Calculated properties

Within LDA, a film, in (0001) orientation, of Ag1 Au2 (film thickness ~14 Å, {111}-oriented with respect to the parent cubic axes, Li in place of the outermost Au) is found to have a work function φ of 3.06 eV. Within RPBE, a 2D form of S2 Ta1 is found to have a work function φ of 4.92 eV.